DFT results

Within HISS, threefold-coordinated Ge atom bonded to two Ge and one O, close to the GeO₂/Ge(001) interface (0.9 Å into the Ge from interface 1, total charge 0, reaction: Ge• + NH3 → Ge-NH2 + H) (remark: one path at one site in one model; the dangling bond's spin starts on another atom; the bonds that change differ from those named; the released atom ends up bonded, not free; not checked against measurements) is found to have an initial-state energy relative to the isolated neutral dangling bond and gas-phase NH₃ of -0.63 eV, a saddle-point energy relative to the neutral dangling bond and NH₃ at infinite separation of 1.27 eV and an energy of the final state with respect to the neutral dangling bond plus free NH₃ of 0.82 eV.